| formula | symmetry | method | remark | mixing enthalpy with respect to Pna21 BiInO3 and Pna21 BiYO3 [meV per atom] |
|---|---|---|---|---|
| InY3Bi4O12 | P1, No. 1 | HSE06 | doubtful: it includes the strain energy of another functional's geometry | 3.462 |